Calculated properties

An O atom (of a hydroxyl; neighbours Ga at 1.97 Å (which has 4 O), In at 2.24 Å (5 O), Zn at 2.31 Å (5 O); H at 0.966 Å; 0.97 Å from the defect) at interstitial H (charge +1; as a hydroxyl; nearest metals Ga at 2.4 Å, In at 2.6 Å, Zn at 2.8 Å, Ga at 3.2 Å and Zn at 3.3 Å) in amorphous InGaZnO<sub>4</sub> with a low mass density of 4.75 g cm⁻³ (1 eV broadening, energy scale calibrated to ZnO's measured peak) was studied in r2SCAN with a full core hole (remark: such values missed their lab check; a learned potential made the glass), where its leading-edge position of the O K-edge XAS at σ<sub>abs</sub> = 0.25 Mb equals 532.81 eV, its E<sub>centroid</sub> (O K-edge XAS, 528–548 eV) equals 539.16 eV, its X-ray absorption peak energy E<sub>p</sub> (O K edge, 1st of 4 peaks) equals 535.0 eV, its position of the 2nd of 4 oxygen K-edge absorption peaks equals 538.0 eV, its energy of the 3rd of 4 peaks in the O K-edge XAS spectrum equals 540.6 eV and its O K-edge XAS peak position (4th of 4 peaks) equals 546.6 eV.